Computed values

We ran DFT-r2SCAN on substitutional Co on the C site at the 30° Shockley partial dislocation in cubic carbon (Fd-3m) (Burgers vector 1/6⟨112⟩, line along ⟨110⟩, glide plane (111), core structure: glide set, with its core atoms paired along the line, one defect per 10.1 Å of line) and found that its distance between cobalt and its closest atom in the bulk, charge 0 is 1.73 Å, its Löwdin partial charge of Co in the bulk for the 0 charge state is 0.88 e, its Hirshfeld-projected atomic moment of cobalt in the bulk for defect charge 0 is 0.50 μB and its ΔV_rel (bulk, q = 0) is 7.9 Å^3.